Relaxed structures from a DFT study of these cases:
- an O vacancy with added H near the interface of Al2O3 on Ga-terminated GaAs(001)
- an O vacancy near the interface of Al2O3 on Ga-terminated GaAs(001)

They can include metastable forms and reference structures, such as a clean host or a free molecule. Learned potentials proposed many of the starting structures, and made any amorphous part.

A periodic cell (Al56As48Ga56H3O95, charge -1), relaxed in HSE06:
258
Lattice="11.3358 0 0 0 11.3358 0 -0.0466 0.1965 31.2178" pbc="T T T"
Ga 8.093 2.867 0.057
O 1.999 4.239 0.129
Ga 5.71 5.347 0.152
Ga 8.617 8.649 0.196
Ga 2.558 8.802 0.24
Ga 0.099 11.247 0.31
Ga 5.279 0.461 0.465
Ga 2.901 2.929 0.943
As 9.745 4.268 1.408
As 6.945 7.206 1.382
As 1.24 7.123 1.463
As 9.869 10.047 1.74
As 4.09 10.064 1.691
As 6.973 1.559 1.775
As 1.319 1.387 1.865
As 4.405 4.433 1.975
Ga 8.381 5.749 2.871
Ga 11.195 2.978 2.992
Ga 2.7 5.854 3.01
Ga 11.286 8.526 3.036
Ga 5.593 8.595 2.957
Ga 8.432 0.103 3.125
Ga 2.764 0.046 3.253
Ga 5.72 2.951 3.335
As 1.33 4.36 4.431
As 9.812 7.123 4.408
As 9.837 1.566 4.499
As 4.163 7.233 4.451
As 6.992 9.983 4.468
As 4.197 1.509 4.599
As 7.131 4.44 4.575
As 1.317 9.94 4.552
Ga 11.257 0.104 5.896
Ga 2.737 2.959 5.923
Ga 5.587 5.813 5.889
Ga 11.256 5.762 5.873
Ga 8.437 8.563 5.868
Ga 5.624 0.072 5.958
Ga 8.483 2.965 5.972
Ga 2.784 8.596 5.952
As 1.342 1.507 7.34
As 7.042 1.526 7.347
As 4.191 4.375 7.316
As 1.345 7.17 7.33
As 7.014 7.191 7.341
As 9.851 10.003 7.301
As 9.895 4.363 7.374
As 4.196 10.011 7.373
Ga 8.469 0.093 8.739
Ga 5.604 2.949 8.75
Ga 2.787 5.782 8.749
Ga 2.775 0.1 8.774
Ga 11.282 2.923 8.78
Ga 8.438 5.766 8.762
Ga 5.62 8.606 8.786
Ga 11.283 8.615 8.751
As 1.385 4.349 10.146
As 4.207 1.518 10.173
As 9.869 1.489 10.196
As 7.028 4.346 10.199
As 4.188 7.201 10.198
As 9.855 7.198 10.165
As 1.369 10.014 10.213
As 7.062 10.032 10.165
Ga 11.315 5.784 11.539
Ga 5.656 0.106 11.582
Ga 11.305 0.109 11.648
Ga 2.773 2.934 11.57
Ga 8.423 2.879 11.62
Ga 5.624 5.8 11.613
Ga 8.455 8.616 11.604
Ga 2.791 8.607 11.674
As 9.923 4.324 12.912
As 1.403 1.548 13.049
As 4.171 4.359 12.96
As 1.35 7.139 13.047
As 7.009 7.262 13.04
As 9.899 9.986 13.046
As 4.279 10.054 13.03
As 7.012 1.475 13.097
Ga 8.517 5.767 14.239
Ga 2.92 0.183 14.439
Ga 5.514 2.961 14.419
Ga 11.309 3.003 14.443
Ga 2.807 5.725 14.46
Ga 0 8.604 14.501
Ga 8.455 11.326 14.491
Ga 5.572 8.63 14.59
As 7.027 4.455 15.586
As 9.901 1.5 15.787
As 9.867 7.053 15.816
As 1.625 9.977 15.773
As 4.032 7.229 15.9
As 4.149 1.659 16.011
As 1.395 4.328 15.971
As 7.109 9.971 16.083
Ga 8.248 2.885 16.9
Ga 0.269 0.211 16.96
Ga 5.648 5.849 17.049
Ga 5.842 0.406 17.264
Ga 0.198 5.995 17.337
Ga 8.23 8.029 17.337
Ga 2.412 2.747 17.648
Ga 2.69 8.624 17.728
O 7.032 1.778 17.901
O 0.96 7.69 17.896
H 5.036 4.773 18.01
O 6.687 7.185 17.959
O 1.328 1.249 18.177
O 11.225 10.408 18.388
O 8.75 3.669 18.457
O 4.358 8.428 18.667
O 4.84 11.241 18.731
O 9.48 8 18.817
Al 11.152 8.711 18.793
O 11.274 5.107 18.932
O 2.855 3.894 19.059
O 2.371 10.002 19.224
Al 7.571 2.442 19.521
Al 5.822 7.628 19.571
Al 1.148 11.308 19.553
Al 10.041 3.895 19.698
Al 4.058 9.749 19.858
O 6.402 3.784 20.077
Al 4.417 4.04 20.145
Al 5.253 0.78 20.165
Al 1.387 4.768 20.155
O 4.961 6.049 20.222
O 6.967 0.74 20.342
O 0.365 3.18 20.33
O 1.931 6.571 20.334
O 9.136 2.337 20.363
O 7.357 6.951 20.4
Al 8.914 7.702 20.533
O 0.083 8.638 20.546
O 6.095 9.311 20.516
O 4.387 2.229 20.721
O 10.913 11.324 20.693
O 9.026 4.961 20.817
Al 7.197 5.243 20.809
O 1.887 0.903 20.993
O 8.812 9.399 21.001
Al 3.516 6.639 21.13
O 3.894 8.401 21.19
Al 7.394 10.474 21.234
O 4.308 11.023 21.224
Al 9.751 1.116 21.36
O 3.181 4.669 21.367
Al 0.583 7.081 21.414
Al 10.475 9.828 21.522
Al 0.929 2.23 21.661
O 0.317 5.278 21.661
Al 3.403 1.197 21.849
O 9.976 7.155 21.912
O 8.606 0.194 22.253
Al 5.075 9.183 22.322
Al 9.981 5.294 22.351
O 6.732 5.197 22.52
O 10.812 1.833 22.589
O 2.179 2.755 22.831
O 6.613 10.241 22.938
O 3.566 6.551 23.021
O 1.046 7.681 23.021
Al 3.05 4.509 23.143
O 6.646 2.062 23.158
O 9.041 3.843 23.195
O 6.029 7.83 23.157
O 10.869 9.809 23.217
Al 7.249 3.734 23.394
O 3.987 0.88 23.484
Al 5.425 6.144 23.527
O 3.75 9.408 23.612
Al 7.634 0.362 23.759
O 4.674 4.401 23.79
Al 10.59 7.725 23.767
Al 9.861 2.473 23.925
Al 2.617 7.939 23.851
O 10.481 5.91 23.998
O 8.866 8.302 24.18
Al 7.15 8.869 24.19
O 1.493 0.694 24.312
Al 5.334 1.708 24.275
Al 0.393 10.664 24.478
Al 3.084 10.901 24.452
Al 1.509 2.603 24.621
O 2.012 4.435 24.601
O 8.789 1.406 24.711
O 11.117 3.155 24.911
O 1.783 9.644 24.966
O 6.931 4.019 25.055
O 8.155 10.441 25.146
O 6.318 0.519 25.163
O 5.486 6.208 25.298
Al 10.726 4.873 25.358
O 2.265 7.145 25.516
O 11.002 8.189 25.519
O 4.668 2.645 25.575
Al 9.472 9.304 25.591
Al 5.176 4.421 25.681
H 7.649 7.044 25.699
O 6.081 8.919 25.7
O 10.671 10.705 25.885
O 3.928 11.363 25.963
Al 2.144 5.424 26.1
Al 1.289 8.459 26.214
Al 7.906 0.716 26.284
O 9.233 5.097 26.34
Al 5.593 10.502 26.349
O 1.998 2.276 26.385
Al 3.681 1.696 26.597
Al 7.733 4.043 26.602
Al 6.013 7.303 26.574
O 3.682 4.816 26.705
O 0.47 5.176 26.72
O 8 2.369 26.944
Al 8.63 6.937 26.991
O 8.915 8.752 27.185
O 6.163 4.426 27.372
O 4.509 7.264 27.58
Al 10.602 10.977 27.611
O 6.681 11.354 27.602
O 2.046 9.061 27.722
Al 0.87 2.227 27.779
O 4.774 9.838 27.849
O 9.103 0.457 27.893
O 10.657 3.011 27.972
O 7.155 6.709 27.983
O 0.731 0.493 28.084
Al 10.321 5.003 28.108
O 4.34 1.652 28.216
Al 4.048 5.68 28.231
O 9.933 6.766 28.164
Al 9.004 2.441 28.383
Al 3.672 8.578 28.357
O 8.55 4.275 28.538
O 11.036 9.612 28.598
O 2.414 5.704 28.73
Al 4.852 11.303 28.756
Al 6.862 5.116 28.877
Al 9.698 8.463 28.861
Al 1.454 10.324 28.964
O 1.879 2.841 29.106
Al 7.697 11.338 29.186
O 3.043 11.274 29.343
Al 3.143 1.698 29.533
O 5.178 5.531 29.58
Al 1.579 4.585 29.706
O 11.214 5.087 29.694
O 8.412 9.748 29.756
O 8.265 1.77 29.87
O 3.439 8.457 30.039
O 6.016 11.404 30.08
H 10.744 0.954 30.396
O 7.085 4.522 30.644
O 9.805 7.696 30.571
O 1.179 10.153 30.747
O 3.959 1.975 31.047
Ga 10.786 6.181 31.175

A periodic cell (Al56As48Ga56H2O95), relaxed in r2SCAN:
257
Lattice="11.3358 0 0 0 11.3358 0 -0.0466 0.1965 31.2178" pbc="T T T"
Ga 8.634 8.673 0.171
Ga 8.132 2.732 0.282
Ga 2.557 8.797 0.267
Ga 0.098 11.246 0.316
Ga 5.657 5.437 0.387
Ga 5.25 0.46 0.494
Ga 2.906 2.99 0.912
As 9.779 4.282 1.415
As 1.232 7.131 1.496
As 6.991 7.246 1.452
As 9.868 10.048 1.744
As 4.069 10.069 1.716
As 1.318 1.436 1.825
As 6.935 1.451 1.897
As 4.345 4.416 2.104
Ga 8.41 5.752 2.914
Ga 11.193 2.974 3.021
Ga 5.581 8.613 2.999
Ga 2.656 5.857 3.095
Ga 11.272 8.532 3.06
Ga 8.43 0.038 3.203
Ga 2.74 0.083 3.246
Ga 5.707 2.93 3.405
As 9.815 7.131 4.446
As 9.827 1.561 4.516
As 1.294 4.354 4.486
As 4.145 7.248 4.481
As 6.976 9.956 4.535
As 4.168 1.499 4.639
As 7.13 4.443 4.593
As 1.304 9.967 4.551
Ga 11.246 0.107 5.918
Ga 5.576 5.815 5.906
Ga 11.234 5.765 5.92
Ga 8.424 8.543 5.917
Ga 5.602 0.071 5.995
Ga 2.719 2.957 5.96
Ga 8.474 2.966 5.991
Ga 2.763 8.621 5.966
As 4.177 4.381 7.329
As 1.332 7.187 7.343
As 9.837 10.007 7.317
As 1.321 1.508 7.365
As 7.025 1.535 7.36
As 9.87 4.365 7.402
As 6.994 7.181 7.371
As 4.172 10.014 7.399
Ga 8.45 0.1 8.747
Ga 2.754 0.105 8.796
Ga 11.261 2.926 8.797
Ga 5.586 2.954 8.763
Ga 2.771 5.792 8.754
Ga 8.415 5.763 8.791
Ga 5.598 8.607 8.8
Ga 11.265 8.622 8.767
As 1.365 4.359 10.145
As 4.186 1.528 10.183
As 9.845 1.494 10.204
As 7.001 4.348 10.216
As 4.166 7.205 10.205
As 9.834 7.207 10.175
As 1.347 10.019 10.225
As 7.041 10.041 10.165
Ga 11.294 5.789 11.537
Ga 5.636 0.11 11.58
Ga 2.748 2.945 11.57
Ga 8.402 2.885 11.621
Ga 5.595 5.806 11.618
Ga 8.432 8.633 11.604
Ga 11.28 0.115 11.651
Ga 2.769 8.609 11.674
As 9.9 4.333 12.906
As 1.375 1.559 13.043
As 4.136 4.373 12.961
As 1.322 7.147 13.043
As 6.983 7.277 13.03
As 9.873 9.999 13.049
As 4.257 10.058 13.023
As 6.99 1.481 13.089
Ga 8.496 5.788 14.216
Ga 2.885 0.18 14.415
Ga 5.487 2.965 14.392
Ga 11.278 3.01 14.436
Ga 2.762 5.731 14.457
Ga 11.308 8.609 14.492
Ga 8.44 11.354 14.487
Ga 5.552 8.642 14.58
As 6.997 4.471 15.539
As 9.874 1.527 15.8
As 9.844 7.052 15.805
As 1.595 9.982 15.756
As 4.015 7.221 15.891
As 4.121 1.657 15.973
As 1.357 4.333 15.968
As 7.097 9.983 16.061
Ga 0.242 0.216 16.941
Ga 8.223 2.947 16.875
Ga 5.641 5.84 17.017
Ga 5.819 0.415 17.2
Ga 0.151 5.986 17.342
Ga 8.228 8.057 17.307
Ga 2.401 2.732 17.596
Ga 2.647 8.568 17.68
O 6.981 1.818 17.841
O 6.671 7.209 17.911
O 0.912 7.684 17.895
H 5.067 4.784 18.02
O 1.312 1.252 18.162
O 8.672 3.77 18.442
O 11.194 10.417 18.365
O 4.816 11.202 18.676
O 9.444 8.052 18.812
O 4.265 8.324 18.752
Al 11.127 8.732 18.8
O 2.867 3.874 19
O 11.23 5.106 18.955
O 2.328 9.998 19.195
Al 7.552 2.428 19.46
Al 5.861 7.573 19.524
Al 1.122 11.315 19.537
Al 10.032 3.833 19.657
Al 4.013 9.768 19.769
Al 5.23 0.771 20.098
O 9.188 2.21 20.136
O 6.396 3.763 20.091
Al 4.418 3.989 20.099
Al 1.38 4.733 20.139
O 6.947 0.749 20.246
O 4.957 6.071 20.201
O 0.37 3.156 20.306
O 1.844 6.571 20.276
O 7.403 6.849 20.347
Al 8.911 7.702 20.526
O 6.024 9.246 20.468
O 0.046 8.639 20.568
O 4.379 2.205 20.691
O 10.933 11.299 20.673
Al 7.308 5.148 20.83
O 1.885 0.901 20.998
O 9.063 4.702 20.953
Al 3.46 6.569 20.962
O 8.784 9.377 21.088
Al 7.423 10.559 21.176
O 4.28 10.999 21.158
Al 9.8 1.129 21.282
O 3.118 4.647 21.272
O 3.677 8.445 21.321
Al 0.465 7.044 21.383
Al 10.482 9.837 21.588
Al 0.929 2.234 21.661
Al 3.406 1.187 21.84
O 0.412 5.219 21.751
O 9.957 6.977 21.781
O 8.634 0.277 22.183
Al 5.165 9.414 22.207
Al 10.053 5.246 22.424
O 6.823 5.226 22.548
O 10.774 1.895 22.557
O 6.467 10.545 22.709
O 2.176 2.76 22.824
O 3.622 6.53 22.851
O 1.242 7.672 22.943
O 6.057 7.933 23.028
Al 2.93 8.193 22.964
Al 2.959 4.481 23.076
O 10.98 10 23.212
O 6.743 2.158 23.279
Al 5.419 6.194 23.296
O 4.026 0.878 23.464
O 9.097 3.873 23.479
Al 7.295 3.818 23.558
O 4.645 4.381 23.565
O 3.824 9.574 23.567
Al 7.729 0.174 23.725
Al 9.843 2.342 23.988
O 10.8 5.722 24.117
Al 5.433 1.565 24.252
Al 7.192 8.567 24.27
O 1.561 0.744 24.36
Al 0.539 7.042 24.442
O 8.31 9.944 24.392
Al 0.44 10.716 24.537
Al 3.108 10.961 24.517
Al 1.562 2.593 24.663
O 2.044 4.407 24.662
O 8.794 1.241 24.831
O 8.537 7.575 24.94
O 11.134 2.928 25.018
O 5.369 6.294 25.051
O 1.843 9.767 25.146
O 6.483 0.373 25.185
O 6.825 4.217 25.192
Al 5.027 4.419 25.312
Al 9.55 9.169 25.419
O 4.754 2.6 25.484
Al 10.689 4.601 25.459
O 11.112 8.187 25.555
O 1.925 6.959 25.654
O 6.093 8.893 25.702
O 10.577 10.681 25.825
O 4.037 11.409 25.992
Al 1.408 8.542 26.33
Al 7.795 1.05 26.404
O 2.057 2.325 26.447
O 9.251 5.043 26.385
Al 2.164 5.298 26.41
Al 5.802 7.272 26.411
Al 5.629 10.471 26.399
O 3.843 4.782 26.543
Al 3.752 1.769 26.614
Al 8.788 7.004 26.629
Al 7.516 4.455 26.809
O 0.431 4.973 26.82
O 7.881 2.671 27.034
O 7.199 6.426 27.096
O 8.927 8.873 27.106
Al 10.485 10.975 27.542
O 4.528 7.176 27.61
O 6.627 11.456 27.63
O 9.027 0.587 27.835
Al 0.805 2.239 27.776
O 5.954 4.368 27.847
O 2.118 9.019 27.862
O 4.816 9.79 27.903
O 0.649 0.494 28.008
O 9.878 6.825 28.043
O 10.587 3.043 28.068
Al 10.294 5.064 28.13
Al 4.388 5.44 28.17
O 4.341 1.692 28.252
O 2.584 5.441 28.422
Al 8.934 2.552 28.457
Al 3.75 8.5 28.478
O 11.016 9.633 28.548
O 8.494 4.41 28.767
Al 9.657 8.488 28.776
Al 4.822 11.312 28.763
Al 1.4 10.358 28.949
O 1.804 2.804 29.138
Al 7.658 11.391 29.229
Al 6.795 4.766 29.326
O 3.009 11.284 29.313
Al 3.112 1.706 29.547
Al 1.634 4.595 29.606
O -0.029 5.231 29.645
O 8.391 9.782 29.72
O 5.322 5.753 29.776
O 8.219 1.787 29.919
O 5.981 11.408 30.102
O 3.527 8.362 30.156
H 10.736 0.906 30.373
O 9.771 7.698 30.501
O 1.172 10.137 30.736
O 6.883 4.257 30.998
O 3.949 1.982 31.055
O 2.163 4.557 31.208
Ga 10.812 6.235 31.171
